Calculated properties

Y3CuZn2 (P4/mmm), (110)-oriented surface, thickness t = 9.8 Å | WC | E_vac − EF 2.64 eV
Pd4Au2Cu5 (C2/m), (100)-oriented surface, thickness t = 19.2 Å | r2SCAN meta-GGA | E_vac − EF 4.68 eV
LaInO (P4/nmm), (100) surface, 10.1 Å film | r2SCAN meta-GGA | surface energy 0.62 J m-2
ZrW6B7 (P-1), short dopant–dopant distance | r²SCAN+SOC | average DOS within approximately ±0.4 eV of the Fermi level 0.344 states/eV per atom
LaRhAl2 (Cmcm), (001)-oriented surface, thickness t = 10.9 Å | r²SCAN+SOC | surface energy 1.41 J m-2
HfS3, 2D slab | DFT (PBEsol) | ionization energy 5.88 eV
Cu13Zn3 (P-6m2) | HSE06 hybrid DFT | average DOS within approximately ±0.4 eV of the Fermi level 0.219 states/eV per atom
Ca2IrGaO6 (C2/m) | DFT (PBEsol) | volume per atom 11.2 Å3/atom
W13Cr3 (Amm2), substitutional titanium on the tungsten site (site 2 of 7), substituted fraction x = 1/26 | DFT (PBEsol) | substitution energy E_sub -0.74 eV
MnFeAl12 (Amm2) | r2SCAN meta-GGA | a-axis length 8.689 Å | cell length b 7.438 Å | cell parameter along the c axis 6.407 Å
KRh2P2 (I4/mmm), (101)-oriented surface, thickness t = 11.1 Å | HSE06 hybrid DFT (remark: doubtful: it includes the strain energy of another functional's geometry) | surface energy 0.97 J m-2
TaIrO4 (C2/m) | r²SCAN+D3(BJ)-ATM | calculated VBM–CBM gap 1.52 eV
CaYAgS3 (P21/m), neutral vacancy on the silver sublattice, 24 atoms per supercell | r2SCAN meta-GGA | average outward movement of the atoms coordinating the defect site -0.178 Å | greatest distance moved by any host atom 0.403 Å
LiFeW2O8 (C2/c), substitutional tin on the iron site, substituted fraction x = 1/4 | r²SCAN+rVV10 (remark: not the ground state) | total spin magnetic moment of the cell 14 μB | highest spin moment of any atom 3.920 μB
ZrMo3C2N2 (C2/m) | HSE06 hybrid DFT | calculated VBM–CBM gap 0.00 eV
Zr2TaSe5Te (Cm) | r²SCAN+D3(BJ) | average layer spacing d_avg 6.372 Å
Rb2AgBr3 (Pnma), Pt substituting for Ag, 1 in 8 | HSE06 hybrid DFT (remark: doubtful: it includes the strain energy of another functional's geometry) | substitution energy E_sub 2.31 eV
Cu6Zn5Ge (P2/m), (001)-oriented surface, thickness t = 6.4 Å | DFT (PBEsol) | surface energy 1.24 J m-2
CsRbCuAuCl6 (I-4m2) | HSE06 hybrid DFT | ΔHf -1.17 eV/atom
Ag3Al (P-6m2), (11-20)-oriented surface, thickness t = 8.7 Å | BLYP | average DOS within approximately ±0.2 eV of the Fermi level 0.314 states/eV per atom
CaBi2HfO6 (R3), substitutional germanium on the bismuth site (site 2 of 2), substituted fraction x = 1/6 | TASK | total spin magnetic moment of the cell 1 μB | highest spin moment of any atom 0.408 μB
K2Mg2AsBi (P4mm) | r²SCAN+SOC | effective mass of electrons 0.13 mₑ
Ta4CoSi (I422), (100)-oriented surface, thickness t = 9.2 Å | HSE06 hybrid DFT | calculated VBM–CBM gap 0.00 eV
ZrIrCu (Cmcm) | MACE-MPA-0 (machine-learned potential) | min. optical phonon freq. at Γ (imag. as negative) 78.67 cm⁻¹
MnFe2Pd4Ni5 (P4/mmm) | TM | average DOS within approximately ±0.4 eV of the Fermi level 0.740 states/eV per atom | spin polarisation near the Fermi level -48.89 % | highest spin moment of any atom 3.408 μB
YAlO3 (Pmc21) | r²SCAN+D3(BJ)-ATM | effective mass of electrons 0.87 mₑ
MgAuBiTe3 (P21/m), (010) surface, 8.8 Å film | HSE12s | calculated VBM–CBM gap 1.52 eV
MgRhCoSi (F-43m) | MACE-MPA-0 (machine-learned potential) | volume per atom 12.7 Å3/atom
BaPd2InAl (P4/nmm), (100)-oriented surface, thickness t = 6.8 Å | DFT (PBEsol) | surface energy 0.86 J m-2
ZrNi4Ag (F-43m) | HSE06 hybrid DFT | average DOS within approximately ±0.4 eV of the Fermi level 0.416 states/eV per atom
1T-HfTe2 | r²SCAN+rVV10 | average DOS within approximately ±0.4 eV of the Fermi level 0.210 states/eV per atom
BN (P-6m2) | HSE06+BSE | Eb^exc of the direct-exciton ground state 0.842 eV | energy of the lowest optically active exciton 5.030 eV | 589 nm refractive index with excitonic contributions included 2.139 [experiment: BN (cubic, F-43m): refractive index = 2.12; BN (hBN, P63/mmc): exciton binding energy = 149 meV (single crystal, optical absorption and cathodoluminescence)]